Calculated properties

a-In-Ga-O (cation ratio In:Ga = 2:1), O atom (neighbours Ga at 1.84 Å (which has 4 O), Ga at 2.05 Å (5 O), In at 2.21 Å (6 O), In at 2.43 Å (6 O); 2.68 Å from the defect) at an O vacancy (charge 0; the missing O was bonded to 1 In and 2 Ga; nearest metals Ga at 1.5 Å, In at 2.1 Å, Ga at 2.1 Å, In at 3.0 Å and In at 3.5 Å) / HSE06 on r2SCAN geometries (remark: such values missed their lab check; a learned potential made the glass; the sign means little, as η is near 1) / electric quadrupole coupling constant C_Q of the O-17 nucleus: 3.74 MHz / EFG asymmetry parameter η: 0.91
amorphous Al3O3N, reaction Al-N + NH3 → Al-NH2 + H-N of one molecule with one Al-N bond, at one 1.92 Å bond picked as typical, with the attacked Al bonded to 2 O and 2 N, and the leaving N to 4 Al at angles of 100°, 101° and 113° to the bond / r2SCAN+rVV10 (remark: barely checked against measurements; a learned potential made the glass; other bonds change too; probably about 0.2 eV too low, to judge by coupled cluster on molecules; the search is unsure in glasses with a metal; includes the molecule's move from another atom, where it may react more easily) / transition-state energy above the molecule's lowest state beside the bond: 1.95 eV
clean Ir(111), Ru atom (in C7H9Ru; bonded to 5 C, and to 4 Ir of the surface) of the adsorbed product of the step Ru(EtCp)2 → Ru(EtCp)* + EtCp*, adsorption density 0.98 nm⁻² / RPBE ΔSCF on r2SCAN+rVV10 geometries (remark: not checked against measurements; the product may have lower forms; less sure for a transition metal in a compound) / core-level Ru 3d5/2 binding-energy shift (relative to Ru bonded to 10 C in gaseous Ru(EtCp)2, after adding the adsorbate-free surface's work function): -0.35 eV
a-Ga-Zn-O (cation ratio Ga:Zn = 5:1), O atom (bonded to 3 Ga; to 3 Ga and 1 Zn without the defect; 3.18 Å from the defect) at interstitial H (charge -1; as a hydroxyl; nearest metals Ga at 2.4 Å, Ga at 2.5 Å, Ga at 2.6 Å, Ga at 3.1 Å and Ga at 3.2 Å) / LAK on r2SCAN geometries (remark: such values missed their lab check; a learned potential made the glass; metals trap two of the electrons; includes a lasting rearrangement of the glass) / electric quadrupole coupling constant C_Q of the O-17 nucleus: 4.22 MHz
monolayer CuInP2Se6 with a CuInP2S6-type structure, with +1% strain applied biaxially, initialized polar and then relaxed, upward dipole / DFT-r2SCAN (remark: not checked against measurements) / a-axis lattice constant: 6.512 Å / distance between the top and bottom atomic planes: 3.50 Å / P_2D (out of plane, positive upward): 3.4 pC/m / ΔV (vacuum above minus vacuum below): 0.384 V / mean in-plane 2D stress σ, tension positive: 0.77 N/m
H-terminated Ge(110) (one H per top Ge atom) with 0.7 H per nm² replaced by Br, reaction H(surface) + HBr(g) → Br(surface) + H2(g), 1.36 nm² slab cell / RPBE//r2SCAN+rVV10 (remark: r2SCAN+rVV10 missed its lab check on metals) / average ΔE of reaction over the coverage range from zero to the present coverage: -0.63 eV
4H-carborundum, hydrogen–vacancy defect pair (H_i–V_Si), hexagonal Si site, spin moment 2 μB in charge state -1 and 1 μB in charge state -2, metastable in charge state -2 / DD-r2SCAN (remark: the spin is unsure; such barriers missed their lab check, and real ones can be far lower) / Marcus electron-capture barrier, q = -1: 0.29 eV
clean Rh(111), etch step CF4(g) → CF3 (on 1 Rh) + F (on 3 Rh) (CF4 breaking its C-F bond), 0.99 nm² slab cell / transition-state theory on rev-vdW-DF2//r2SCAN+rVV10 (remark: not checked against measurements; its electronic state is in doubt; r2SCAN+rVV10's magnetism here may be an artefact) / lg(r/s⁻¹) per free surface site at 25 °C, starting from the gas at a pressure of 1 Torr: -26.4 / lg(r/s⁻¹) per free surface site at 250 °C, starting from the gas at a pressure of 1 Torr: -13.1 / lg(r/s⁻¹) per free surface site at 600 °C, starting from the gas at a pressure of 1 Torr: -5.8 / lg(k/s⁻¹) at 25 °C, reactant already adsorbed: -18.3
ScF3(100) at its fivefold site, ligand transfer F* + SiBr4 → Br* + SiFBr3, which hands Br to a top Sc atom (originally bonded to 5 F), 1.62 nm² cell / r2SCAN+rVV10 (remark: this method missed its lab check on barriers; a more strongly bound state lies off this path) / effective activation energy Ea,eff (largest uphill climb from any state to a later one, desorption included): 0.41 eV
α-cristobalite SiO2(101) with 4.9 Si–H groups/nm², one impact of a neutral 25 eV Ar atom, perpendicular incidence, path 0.66 Å from H lying 0.8 Å above the top and 1.16 Å from Si lying 0.5 Å below the top, slab temperature 0 K / r2SCAN molecular dynamics (remark: not checked against measurements; the total energy wasn't well conserved; one trajectory, not a mean) / Ar kinetic energy after reflection: 1.95 eV / Ar energy retention on reflection: 7.8 % / energy along the normal that the H ejected from the front lacks to escape: 0.21 eV / lateral kinetic energy of the H ejected from the front (as it comes clear): 0.20 eV
dimerized Si0.5Ge0.5(100)-(2×1) with all dimer atoms singly capped by chlorine, etch step (*Si)2SiCl2 + HCl(g) → (*Si)SiCl3 + *SiH (HCl breaking the Si-Si back bond; once the site has reacted with 1 HCl), 1.22 nm² surface cell, reaction at Si breaking its 2.38 Å bond, initial-state bond distances 2.06 Å (Cl), 2.07 Å (Cl), 2.36 Å (Si) and 2.38 Å (Si) / HSE06-D3(BJ)//r2SCAN+rVV10 (remark: not checked against measurements; includes the strain of a crowded layer; one random arrangement of the alloy; other bonds change too) / energy of reaction (infinitely separated reactants to product): 0.89 eV
self-standing CeO2(110) film of 8 cationic layers derived from the bulk Fm-3m fluorite structure, εxx = εyy = +2%, clean slab / r2SCAN+rVV10 (remark: not checked against measurements) / E_surf (mean of both faces, relative to the equally strained crystal): 1.4 J/m² / energy relative to the bulk cubic (fluorite, Fm-3m) phase without strain: 512.6 meV per cation / energy of the equally strained crystal that it was cut from relative to the bulk cubic (fluorite, Fm-3m) phase without strain: 28.9 meV per cation / magnitude of the vacuum-level step across the film: 0.00 eV
amorphous In-Zn oxide (In:Zn = 1:2), O atom (bonded to 1 In and 3 Zn; 2.81 Å from the defect) at interstitial H (charge +1; as a hydroxyl; nearest metals Zn at 2.4 Å, Zn at 2.5 Å, Zn at 2.6 Å, In at 2.7 Å and Zn at 3.0 Å) / DFT-r2SCAN (remark: such values missed their lab check; a learned potential made the glass) / electric quadrupole coupling constant C_Q of the O-17 nucleus: 2.09 MHz / EFG asymmetry parameter η: 0.67
OH-containing amorphous SiO2 (OH/Si molar ratio 1/6, cell composition Si36O75H6), reaction Si-OH + HBr → Si-Br + H2O of one molecule with one Si-OH bond, one typical bond, r(Si–O) = 1.61 Å, CN(attacked Si) = 4 O, CN(leaving O) = 1 H + 1 Si, θ at O = 120° relative to the bond / rev-vdW-DF2 on r2SCAN+rVV10 geometries (remark: not checked against measurements; the glass is a bond-switching model) / E(pre-reaction complex) − E(empty glass) − E(free molecule): 0.80 eV
reaction Ti(CH3)2Cp2* → Ti(CH3)2(Cp)* + (Cp)* on Si-terminated C54-TiSi2(111) precovered with 8.8 Si per nm², slab cell with a surface area of 1.82 nm² / optB88-vdW//rev-vdW-DF2 (remark: the same calculation in rev-vdW-DF2 missed its lab check on clean surfaces' barriers; the search may have missed a lower arrangement of the layer) / ETS − E(gas-phase reactant): 0.51 eV
surface reaction Ru(acac)2(CO)2* -> Ru(acac)(CO)2* + acac* on the (10-15) surface of Ru precovered with 5.9 Al per nm², 1.69 nm² cell, acac: acetylacetonate / rev-vdW-DF2 (remark: the barrier may be too high, as the path starts above the reactants' lowest state; an earlier saddle may be higher) / dTS(Ru-O), breaking bond: 2.50 Å / transition-state imaginary-mode wavenumber with immobile slab atoms, sign dropped: 31 1/cm / net atomic Bader charges summed over the adsorbate in the transition state: -3.38 e / zero-point vibrational energy correction to the forward reaction barrier: 0.00 eV
In at the fcc Cu Σ9 (114)[1-10] symmetric tilt GB, in the boundary plane on an Cu site, 1 solute per 1.08 nm² / DFT-r2SCAN (remark: this method missed its lab check) / dopant or impurity segregation energy, bulk Cu substitutional site as zero (negative if trapped): -0.04 eV
polar orthorhombic Hf0.5Zr0.5O2(001) thin film (space group Pca2_1) with silicon-terminated CoSi2(001) top and bottom electrodes shorted together, 8 cation planes thick, ordered alloy, fluorite-type CoSi2 strained to fit the film, abrupt single-domain model, polarization counted from cubic fluorite, with 1/2 N added for each outermost cation at its top interface, polarized toward the top interface / r2SCAN+rVV10 (remark: not checked against measurements; the electrode is strained by up to 5.1%) / P⊥ (E = 0, mid-film structure, vs. cubic fluorite): 50.5 μC cm⁻² / displacement field D in the middle of the film: 49.3 μC cm⁻² / through-thickness strain in the middle of the film relative to bulk strained to the same in-plane lattice: 0.1 %
fluorinated bixbyite Y2O3(111), with 3.1 bridging F per nm², O atom (in ClMoO2; bonded to Mo, and to Y of the surface) of reacted MoO2Cl2 (split into ClMoO2 (on O and Y) and Cl (on Y)), coverage 0.52 per nm² / r2SCAN on r2SCAN+rVV10 geometries (remark: other products may be lower) / ground-state Bader charge of O: -0.90 e
aqueous Zr-O scission with OH⁻ as the etching species (Zr(OH)F2-OZr(OH)3 cluster for ZrO2), hydrolytic pathway, 1 M etchant, 3 added explicit waters / PBE0-D3(BJ)/SMD//B3LYP-D4 (remark: this method missed its lab check; the metal has fewer neighbors than in many solids, so may react far more easily than its film; the metal may hold too few waters; ωB97M-V's barriers on metals are below measured ones; forms with a further bridge, which can be much lower, were left out) / ΔG‡(25 °C, largest rise from reactants or any earlier minimum): 52.7 kJ/mol / base-10 logarithm of the per-bond Eyring rate in s⁻¹ at 25 °C and an etchant concentration of 1 mol L⁻¹: 3.6
N on O's site near the interface of amorphous HfO2 on amorphous InGaZn4O7, 0.5 Å into the amorphous InGaZn4O7 from interface 1 / DFT-HSE06 (remark: one site in one model; the glass itself may hold the carrier; the defect moves or rebonds away from this site; its depth differs with its charge; this method missed its lab check) / thermodynamic transition level ε(+5/+3) relative to the valence band maximum of amorphous InGaZn4O7: 1.50 eV
Cl_O substitutional defect in the TiN(001)/m-HfO2(010)/TiN(001) heterostructure with 3.7 O/nm² in excess, interface 1, m-HfO2 side, 10.2 Å from the electrode's surface plane, site bonded to 3 Hf, 9.4×10¹³ /cm² / DFT-r2SCAN (remark: one site in one model) / charge state at the electrode Fermi level: 1 e / Bader electrons gained by the electrode from the defect: 0.62 / Bader charge of the Cl atom: -0.69 e / distance from the Cl atom to its nearest bonded neighbour, Hf: 2.400 Å
rutile germanium oxide (space group P4_2/mnm, no. 136), palladium in an interstitial position (Pd_i) / r2SCAN with HSE06 band edges (remark: a lower state may be missing; an unsure finite-size correction; such peaks were too low in GaN) / peak photon energy emitted if electron capture by the +3 charge state is radiative: 0.85 eV
Ge dangling bond back-bonded to three Ge atoms near the GeO2/Ge(001) interface, 0.9 Å into the Ge from interface 1, total charge 0, reaction: among the atoms of Ge• + NH3, a step that breaks Ge-Ge and N-H and forms Ge-H and Ge-N / r2SCAN+rVV10 (remark: one path at one site in one model; a more direct path may be much lower; may include a change elsewhere in the stack; more than one step, with one saddle converged; not checked against measurements) / relative energy of the transition state (zero: separated neutral dangling bond and NH3 gas molecule): 1.58 eV